Calculations on cubic lithium iodide(001) (Fm$\bar{3}$m, No. 225) (14.8 Å film) with LDA yield a calculated energy gap of 4.13 eV. Experiment gives bulk LiI (NaCl structure, Fm-3m) a band gap of 6.1 eV.